Within HSE06 on r²SCAN geometries, an In atom (bonded to 5 O; to 4 O without the defect; 2.88 Å from the defect) at interstitial H (charge -1; as H on metal; nearest metals In at 1.8 Å, Ga at 2.7 Å, Zn at 2.9 Å, Ga at 2.9 Å and In at 2.9 Å) in amorphous InGaZnO4 (cooled at 3 K/ps) (remark: such values missed their lab check, which had only other elements; a learned potential made the glass; usually not the lowest form at this charge; includes a lasting rearrangement of the glass) is found to have a C_Q (e²qQ/h) of ¹¹⁵In of -344 MHz.
an intermediate species in the vapor-phase ligand exchange of MoF$_6$ with Al(CH$_3$)$_2$Cl producing MoClF$_5$ and Al(CH$_3$)$_2$F (2S+1 = 1, both reactant-side and product-side bonds present) was studied in r²SCAN-D4//ωB97X-D3(BJ) (remark: not checked against measurements), where its ΔH(298 K) relative to separated reactants equals -38.7 kJ mol⁻¹.
Zn incorporated on the Mg sublattice (Zn$_{\mathrm{Mg}}$) in MgO (space group Fm-3m, cubic) (most stable geometry for each charge state) was studied in HSE06 (remark: the supercell may bias an open shell's anisotropy; not checked against measurements), where its lower bound over defect orientations of the formation energy change per unit tensile biaxial strain in the (001) plane, charge +1, Fermi level at VBM equals -33 meV/%, its max. slope of formation energy vs. (001) biaxial tensile strain across orientational variants of the defect, q = +1, E$_F$ = VBM equals 15 meV/%, its dE_f/dε for uniaxial stress ∥ [110] (ε > 0 in tension, q = +1, E$_F$ = E$_{VBM}$, min. over orientations) equals -16 meV/% and its formation energy change per unit tensile strain under [110] uniaxial stress, highest value over orientations, q = +1, E$_F$ at the valence band maximum equals 7 meV/%.
Within rev-vdW-DF2//r²SCAN+rVV10, trichloro(cyclopentadienyl)hafnium adsorbed on a full inhibitor layer of (dimethylamino)trimethylsilane (bound by SiMe3(NMe2) + H* → SiC3H9* + C2H7N; 2.8 per nm²) on amorphous SiO2 with 4.1 OH per nm² (1.45 nm² cell) (remark: not checked against measurements; one patch of a glass that a learned potential made; the slab has a lower form) is found to have an adsorption energy of the intact molecule, negative when bound of -0.49 eV.
The reaction B-N + HF → B-F + H-N of one molecule with one B-N bond in amorphous BN with sp² bonding (single reaction site picked for a low TS: breaking bond 1.46 Å, first shell of attacked B 3 N, first shell of leaving N 3 B, angles to the bond at leaving atom 95° and 139°) was studied in r²SCAN+rVV10 (remark: not checked against measurements; the glass is a bond-switching model), where its initial-state energy (molecule next to the bond) referenced to the free gas and the bare glass equals -0.68 eV.
Within ωB97X-D3(BJ), gaseous HfCl(OH)3⁺ (doublet, cation of: chlorotrihydroxohafnium) is found to have a Hirshfeld charge q(Hf) of 1.07 e, a Hirshfeld charge q(Cl) of 0.11 e, a minimum Hirshfeld charge of any OH ligand of -0.11 e, a max. Hirshfeld charge per OH ligand of 0.03 e, a Hirshfeld spin population on the Hf atom of -0.01 and a Hirshfeld spin population on the Cl atom of 0.56.
the adsorbate reaction NH* + O* ⟶ OH* + N* on the (0001) surface of ruthenium was studied in r²SCAN+rVV10//rev-vdW-DF2 (remark: not checked against measurements), where its Δ$_r$E for separately adsorbed species equals 0.56 eV.
HI on the hydroxylated (-111) facet of monoclinic-phase HfO$_2$ bearing both terminal (2.3 nm⁻²) and bridging (2.3 nm⁻²) OH (0.76 intact molecules per nm²) was studied in r²SCAN+rVV10 (remark: not checked against measurements; at best metastable, as a reacted form is lower in r2SCAN+rVV10), where its adsorbate binding energy E$_b$ (more negative = stronger binding) equals -0.56 eV.
Br–H bond cleavage in adsorbed HBr on Mo(321), leaving Br* and H* was studied in harmonic transition-state theory on rev-vdW-DF2 (remark: this method missed its lab check on barriers; the saddle is mainly another motion than the bond's breaking), where its log₁₀ of the forward rate constant k$_f$ (s⁻¹) at 200 °C equals 12.2, its log₁₀ of the forward rate constant k$_f$ (s⁻¹) at 300 °C equals 12.5, its log₁₀ of the forward rate constant k$_f$ (s⁻¹) at 400 °C equals 12.6, its 300 °C reverse rate constant per site at unit coverages, log10(k/s⁻¹) equals -10.9 and its log₁₀ of the surface reaction probability per collision from the gas phase at 300 °C equals 0.0.
Within PBEsol + Kubo-Greenwood, structurally amorphous Ru$_{30}$Al$_{45}$O$_{25}$ (melt-quenched, frozen ions) (remark: the same calculation in r2SCAN missed its lab check on glasses; the true value may be far higher, owing to localization; its elements have begun to separate, so it may depend on the cell's size; a learned potential made the glass) is found to have an electrical resistivity in the T → 0 limit of 407 μΩ·cm.
A vacancy of N next to a vacancy of Si in β-Si3N4 (space group P63/m) (charge +1, spin 1, on the N site with 3 Si at a mean 1.73 Å, about C1 symmetry, nucleus: Si with 4 N at 1.71 to 1.74 Å, 3.25 Å from the atom with the most spin, mean of 2 alike) was studied in HSE06, where its Voronoi spin population of the atom equals 0.004 electrons, its s-orbital spin population in the atom's PAW sphere equals -0.003 electrons, its PAW-sphere p spin population of the atom equals -0.006 electrons and its d contribution to the site's PAW-sphere spin magnetisation equals 0.009 electrons.
Within r²SCAN+rVV10, the reaction BH2* → BH* + H* (decomposition of an adsorbed fragment; the group's H moves to a surface Si atom that is three or more bonds from its site, and its B atom bonds to a surface Si atom that is two bonds from its site) at the two atoms of one dimer (Si-BH2 and Si-H) on otherwise clean Si(001)-2×1, strained by −3.0% in its plane (2.22 nm² cell) (remark: the surface rearranged as it relaxed) is found to have a zero-point energy difference between transition state and initial state of -0.12 eV.
Within r²SCAN-D4//ωB97X-D3(BJ), the product complex (PC) for the ligand exchange MoI$_4$(g) + AlH(CH$_3$)$_2$(g) → MoHI$_3$(g) + Al(CH$_3$)$_2$I(g) (triplet state) (remark: not checked against measurements) is found to have a ΔH(298 K) relative to separated reactants of -94.0 kJ mol⁻¹.
SiCl$_3$N(CH$_3$)$_2$ adsorbed on the Si-terminated (112) surface of tetragonal MoSi$_2$ was studied in rev-vdW-DF2, where its ΔZPE of adsorption equals 0.03 eV, its sum of net atomic Bader charges over the adsorbate equals -0.03 e, its work function change upon adsorption at one adsorbate per 1.24 nm² equals -0.73 eV and its highest harmonic vibrational frequency of the adsorbate equals 3038 cm⁻¹.
the elementary step AlH$_2$* + * → AlH* + H* on Rh(111) was studied in harmonic transition-state theory on optB88-vdW//rev-vdW-DF2 (remark: the same calculation in rev-vdW-DF2 missed its lab check on barriers; a bond is so stretched that an adsorbate may be little more than its pieces), where its log₁₀ of the forward rate constant k$_f$ (s⁻¹) at 200 °C equals 13.0, its log₁₀ of the forward rate constant k$_f$ (s⁻¹) at 300 °C equals 13.0 and its log₁₀ of the forward rate constant k$_f$ (s⁻¹) at 400 °C equals 13.1.
Within transition-state theory on optB88-vdW//r²SCAN+rVV10, the reaction PhPO3H2 → C6H6O3P* + H* (by C-H scission; PhPO3H2 = phenylphosphonic acid) on clean (110) facet of W (at a gas pressure of 10 Pa, in a 1.13 nm² simulation cell) (remark: r2SCAN+rVV10 missed its lab check on sticking probabilities; with estimated vibrations) is found to have a base-10 logarithm of the unimolecular rate constant from the adsorbed state in s⁻¹ at 250 °C of 4.8.
Within r2SCAN, a Zn atom (bonded to 4 O; to 5 O without the defect; 2.40 Å from the defect) at interstitial H (charge +1; as a hydroxyl; nearest metals Zn at 2.4 Å, Zn at 2.4 Å, Zn at 2.5 Å, Zn at 2.7 Å and Zn at 2.8 Å) in amorphous In-Ga-Zn oxide (In:Ga:Zn = 1:1:4) (remark: not checked against measurements; a learned potential made the glass; without the cell's charged background, about 0.2 eV higher per unit of positive charge; with the core hole its sign may differ) is found to have an initial-state chemical shift of the Zn 1s binding energy from its mean in the defect-free film of 0.35 eV and an initial-state Zn 1s core-level binding energy shift relative to the same atom in the defect-free structure of 0.09 eV.
Within RPBE at r²SCAN's lattice, the C-C pair (C$_{\mathrm{Si}}$–C$_{\mathrm{Si}}$) in 4H-CSi (space group P6$_3$mc, hexagonal) (4H polytype, charge +2, C1 symmetry, local vibrational mode: the 2nd highest of 4 found about its light atoms) (remark: the structure may be metastable in r2SCAN; the structure changed as it relaxed; further local modes may be missing; may lie within the host's longitudinal optical band) is found to have a harmonic wavenumber ν̃ of 1007 cm⁻¹.
Within r²SCAN+rVV10, a free-standing (110) film of 12 cation layers cut from anatase (I41/amd) TiO2 (with 1 H2O taken up on each face per 25 Å² cell) (remark: not checked against measurements; sensitive to the arrangement of H; the k-mesh can miss a band edge) is found to have an energy from the valence band maximum to the vacuum level (average of both surfaces) of 7.76 eV, an E$_{vac}$ − E$_{CBM}$ averaged over both faces of 5.03 eV and a calculated band gap (counting any surface states) of 2.73 eV.
Within rev-vdW-DF2, parallel-stacked bilayer InSe switched from AbbA BccB to AbbA CaaC by interlayer sliding (vertical pressure P$_z$ = 2 GPa, site labels in bottom-up order, uppercase anions) (remark: not checked against measurements; sensitive to the choice of valence shells) is found to have a sliding activation barrier E$_a$ of 43.86 meV per unit cell, an E$_{barrier}$/A for interlayer sliding of 3.111 meV Å⁻² and a maximum shear stress along the interlayer sliding path of 671 MPa.
Ta2N (space group P-3m1) was studied in r²SCAN + spin-orbit coupling (remark: not checked against measurements), where its ballistic-limit conductance per cross-sectional area, current crossing the (0001) plane equals 0.856 ×10¹⁵ S/m², its ballistic-limit conductance per cross-sectional area, current crossing the (10-10) plane equals 0.651 ×10¹⁵ S/m², its ballistic-limit conductance per cross-sectional area, current crossing the (11-20) plane equals 0.654 ×10¹⁵ S/m², its ballistic-limit conductance per cross-sectional area, current crossing the (10-11) plane equals 0.699 ×10¹⁵ S/m² and its ballistic conductance per area, mean over all planes equals 0.716 ×10¹⁵ S/m².
Within B3LYP-D4/C-PCM with no outer waters, aqueous [Fe(C3H4N2)(H2O)5]³⁺ (octahedral, sextet, ligand bound by 1 ring N, protonated at ring N; ligand, in any protonation state: pyrazole) is found to have a highest harmonic vibrational frequency of 3799 cm⁻¹.
Within PBE0-D3(BJ)//ωB97X-D3(BJ), the gas-phase dissociative ionization e⁻ + Ta(NtBu)Cl → Ta(NtBu)⁺ + Cl + 2 e⁻ (remark: not checked against measurements; a ground state's spin is unsure) is found to have a minimum energy thermochemically required for the reaction at 0 K of 11.36 eV.
The reaction Si-O + H2O → Si-OH + H-O of one molecule with one Si-O bond in amorphous Zn2SiO4 (mean over 3 typical bonds) was studied in r²SCAN+rVV10 (remark: this method missed its lab check on reaction energies; a learned potential made the glass; the search is unsure in glasses with a metal; at some sites the attacked bond doesn't fully break; at some sites it includes a lasting rearrangement of the glass), where its energy of reaction from the separated gas molecule and glass, negative when energetically favored equals 0.38 eV.
A free-standing 0.18 nm thick (010) film of SiTi (space group Pnma, orthorhombic) (1 atom thick, at 300 K, current in the [001] direction) was studied in PBEsol on rescaled r²SCAN geometries (remark: not checked against measurements; partly reconstructed from the ideal cut; functionals differ widely on its moments), where its width-normalised ballistic conductance for a chemical potential shift of -0.2 eV equals 0.920 G₀/nm, its width-normalised ballistic conductance for a chemical potential shift of -0.1 eV equals 0.405 G₀/nm, its width-normalised ballistic conductance for a chemical potential shift of +0.1 eV equals 0.267 G₀/nm and its width-normalised ballistic conductance for a chemical potential shift of +0.2 eV equals 1.14 G₀/nm.
H incorporated on the O sublattice (H$_{\mathrm{O}}$) in α-Al$_2$O$_3$ (space group R-3c, rhombohedral) (atoms exchanged with reservoirs of the pure elements) was studied in r²SCAN with HSE06 band edges (remark: not checked against measurements), where its defect formation energy with E$_F$ halfway between the VBM and CBM equals 5.59 eV and its equilibrium charge state for a mid-gap Fermi level equals 1 e.
Within HISS + transition-state theory with a kT/h prefactor, host-network oxygen near the interface of a-InGaZnO$_4$ covered by a-Al$_2$O$_3$ (1.4 Å into the amorphous Al2O3 from interface 2, total charge +1, reaction: among the atoms of O-H, a step that breaks In-O, In-O, In-O, Zn-O, O-Al, O-H, Al-O and Al-O and forms In-O, In-O, In-O, O-Al, O-Al and O-H) (remark: one path at one site in one model; a more direct path may be much lower; may include a change elsewhere in the stack; the products have a lower arrangement; not checked against measurements) is found to have a log10 of the ZPE-corrected reverse rate constant in s⁻¹ at 125 °C of -0.8 and a log10 of the ZPE-corrected reverse rate constant in s⁻¹ at 400 °C of 5.1.